{"compound": "PbZnS2", "space_group": "P3m1", "system": "Se dopant on a S site (site 4 of 4), on 1 of 16 sublattice sites", "method": "PET-OMat-S (machine-learned potential)", "remark": "doubtful: it includes the strain energy of another functional's geometry", "substitution energy E_sub [eV]": -0.09}
{"compound": "Sn5Ge2Si5", "space_group": "P1", "system": "Tl dopant on a Sn site (site 1 of 5), on 1 of 10 sublattice sites", "method": "HSE06", "remark": "doubtful: it includes the strain energy of another functional's geometry", "substitution energy E_sub [eV]": 0.98}